{"compound": "Zr4GaSi", "space_group": "I422", "system": "In substituting for Ga, 1 in 4", "method": "DFT (r2SCAN)", "ΔE_sub [eV]": 1.16}
{"compound": "Ca3Pd4Sn2", "space_group": "C2/m, No. 12", "system": "(010) surface plane, 4.5 Å thick", "method": "r2SCAN+SOC", "remark": "doubtful", "D(E) averaged from about 0.2 eV below to about 0.2 eV above EF [states/eV per atom]": 0.374}
{"compound": "BiTeS", "space_group": "C2/m, No. 12", "system": "(110) surface plane, 8.2 Å thick", "method": "DFT (r2SCAN)", "E_vac − E_VBM [eV]": 4.23}
{"compound": "NaMg2AlSe2S2", "space_group": "Fmm2, No. 42", "method": "DFT (r2SCAN)", "effective mass of electrons [m₀]": 0.27}
{"compound": "MgScIr4Ga2", "space_group": "P4/mmm, No. 123", "method": "r2SCAN+SOC", "D(E) averaged from about 0.4 eV below to about 0.4 eV above EF [states/eV per atom]": 0.188}
{"compound": "Ag3AsO4", "space_group": "P-43n, No. 218", "system": "Fe substitutional on As, 1/4 substitution", "method": "DFT (PBEsol)", "D(E) averaged from about 0.4 eV below to about 0.4 eV above EF [states/eV per atom]": 0.183, "spin polarization near the Fermi level [%]": 23.88, "net μ_spin per cell [μ_B]": 2.659, "maximum site-projected spin moment [μ_B]": 1.635}
{"compound": "Ta3Ti2VC6", "space_group": "P-1, No. 2", "system": "W substitutional on Ta (site 2 of 2), 1/6 substitution", "method": "HISS+SOC", "D(E) averaged from about 0.4 eV below to about 0.4 eV above EF [states/eV per atom]": 0.268}
{"compound": "HfPtGe", "space_group": "Pnma", "method": "PET-OMAD-S (machine-learned potential)", "volume [Å3/atom]": 16.5}
{"compound": "Sc3PdNi2", "space_group": "P4/mmm, No. 123", "system": "(110) surface plane, 9.0 Å thick", "method": "hybrid DFT (HSE06)", "D(E) averaged from about 0.2 eV below to about 0.2 eV above EF [states/eV per atom]": 0.450}
{"compound": "PdF4", "space_group": "I41md, No. 109", "system": "Au substitutional on Pd, 1/8 substitution", "method": "hybrid DFT (HSE06)", "computed largest gap near EF [eV]": 2.230, "computed E_LUMO − E_HOMO [eV]": 2.230, "net μ_spin per cell [μ_B]": 1, "maximum site-projected spin moment [μ_B]": 0.434}
{"compound": "Ag2Ti2HfS6", "space_group": "P-31m, No. 162", "system": "neutral S-on-Ag antisite defect, 33-atom cell, chemical potentials of the pure elements", "method": "DFT (LDA)", "remark": "doubtful: it includes the strain energy of another functional's geometry", "E_f [eV]": 0.44}
{"compound": "GaAl5As4Sb2", "space_group": "P2", "method": "hybrid DFT (HSE06)", "computed largest gap near EF [eV]": 1.429, "computed E_LUMO − E_HOMO [eV]": 1.429}